Compound; Theory; Interface energy [J/m²]
PdSi–AlGaSb2(001) interface; DFT-r2SCAN; 0.365
TaSi2 on CdSe(000-1); DFT-r2SCAN; 1.57
NbGe2 on GaAs(001); DFT-r2SCAN; 1.14
Y3Si5 on Ga2AsSb(001); DFT-r2SCAN; 0.580
Lu on InAlAs2(110); DFT-r2SCAN; -2.49
Pd–GaAs(001) interface; DFT-r2SCAN; -1.18
Li–CdS(0001) interface; DFT-r2SCAN; -4.39
YSi–InAlAs2(001) interface; DFT-r2SCAN; -0.105